Simulation summary

low-cristobalite SiO2(101) with 4.9 OCH3 per square nanometre, etch step (*O)3Si(OCH3) + H2O(g) → (*O)2Si(OCH3)(OH) + *OH (H2O breaking the Si-O back bond), 1.63 nm² cell by r²SCAN+rVV10 => Si-O distance at the transition state (a bond that the reaction forms) 1.79 Å, O-H distance at the transition state (a bond that the reaction forms) 1.28 Å, scissile O–H bond length in the transition structure 1.15 Å, scissile Si–O bond length in the transition structure 2.02 Å, transition-state imaginary frequency ν‡ (lower limit) 790 1/cm